DFT results

Within OFR2, cubic WMnFeZn in F-43m (on the lattice of WMnFeAl) is found to have a magnetic moment of 0.22 μB/atom.

tetragonal SrTaNiAs2 in I-4m2 was studied in DFT-PBEsol, where its formation energy equals -0.63 eV/atom.

Within optB88-vdW, monoclinic Co7NiGe4 in C2/m is found to have a density of states within about 0.4 eV of the Fermi level of 1.024 states/eV per atom, a spin polarisation near the Fermi level of -16.34 % and a largest spin moment on one atom of 0.816 μB.

Within rSCAN, tetragonal ZrPdAg in I4mm is found to have a formation energy of -0.48 eV/atom.